First-principles data

hydroxylated rutile SnO2(110), with 4.7 terminal OH and 4.7 bridging OH per nm², reaction O-Sn(OMe)3* + H2O → O-Sn(OH)(OMe)2* + MeOH (co-reactant's ligand exchange; following O-H* + Sn(OMe)4 → O-Sn(OMe)3* + MeOH; the grafted Sn is bonded to one O and one OH of the surface), 1.29 nm² cell by r²SCAN+rVV10 (remark: sensitive to the slab's thickness; the starting surface has a lower form) → saddle-point distance R(H···O) of the bond formed in the reaction 1.22 Å, saddle-point distance R(Sn···O) of the bond formed in the reaction 2.15 Å, TS bond length of the scissile O-H bond 1.21 Å, TS bond length of the scissile Sn-O bond 2.41 Å, lower bound on the imaginary frequency of the transition state 587 cm⁻¹
bare Ni(111) surface, reaction H2O → OH* + H* (dissociative adsorption), 0.83 nm² supercell by r²SCAN+rVV10 → TS bond length of the H–O bond that is cleaved 1.52 Å, lower bound on the imaginary frequency of the transition state 917 cm⁻¹
α-cristobalite SiO2(101) with 4.9 single silanols per nm², reaction La-O-H* + Ti(OMe)4 → La-O-Ti(OMe)3* + MeOH (next cycle's ligand exchange; following O-H* + LaCp3 → O-La(C5H5)2* + CpH and then O-La(C5H5)2* + H2O → O-La(C5H5)(OH)* + CpH and then O-La(C5H5)(OH)* + H2O → O-La(OH)2* + CpH; the grafted La is bonded to two O and two OH of the surface), 1.63 nm² cell by r²SCAN+rVV10 (remark: the starting surface has a lower form) → saddle-point distance R(H···O) of the bond formed in the reaction 1.20 Å, saddle-point distance R(Ti···O) of the bond formed in the reaction 1.87 Å, TS bond length of the scissile O-H bond 1.22 Å, TS bond length of the scissile Ti-O bond 2.18 Å, lower bound on the imaginary frequency of the transition state 913 cm⁻¹